DFT results

r2SCANh predicts that Ag24BiO4(PO4)7 in I23 has a volume per atom of 14 Å³/atom.
r2SCAN+U predicts that Lu16Cu15VO48 in P1 has a volume per atom of 11 Å³/atom.
r2SCAN gives Lu₁₆V₁₅O₆₀(AsO₄) in No. 119 a volume per atom of 13 Å³/atom.
r2SCAN+rVV10 gives ordered Ge₀.₂₅Si₀.₇₅Te in No. 221 a volume per atom of 25 Å³/atom.
r2SCAN+U predicts that strontium cobalt vanadate (SrCo₂V₂O₈) in No. 142 has a volume per atom of 12 Å³/atom.
r2SCAN predicts that PrPd₂Al in No. 62 has a volume per atom of 20 Å³/atom.
r2SCAN gives Hf₄CdC₃ in No. 194 a volume per atom of 15 Å³/atom.
r2SCAN gives Hf2TaC3 in Pnma a volume per atom of 12 Å³/atom.